Calculated properties

| crystal | theory | remark | result |
|---|---|---|---|
| MnBi(101̄0) deposited on Mg₂GeO₄(110) | r²SCAN+rVV10 | - | shortest distance across 1.94 Å; interface dipole 0.37 eV |
| Si₀.₆Al₀.₄O₁.₁N₀.₄₇–GaN interface | dielectric-dependent PBE0 | a learned potential made the glass | calculated insulator gap 6.282 eV |
| rutile-structured SiO₂(110)/Os(0001) interface | r²SCAN+rVV10 with HSE06 band edges | - | electron barrier 4.00 eV |
| LiTaO₃(112̄0)/Mo(110) interface | r²SCAN+rVV10 with HSE06 band edges | - | electron barrier 1.11 eV |